When Zn in place of one Al atom in the top plane of the Al/Co-terminated CoAl(110) surface is calculated with rev-vdW-DF2 (remark: this method missed its lab check on pure metals), the E_f(Zn_Al) with respect to solid Zn and Al is 0.97 eV and the ΔE_seg (this site minus the equivalent site at 4.1 Å depth) is -0.24 eV. When Mo-substituted Al₃Ti(110) (Al-terminated, one Al → Mo, site depth 4.0 Å) is calculated with rev-vdW-DF2 (remark: this method missed its lab check on pure metals), the E_f(Mo_Al) with respect to solid Mo and Al is 0.82 eV.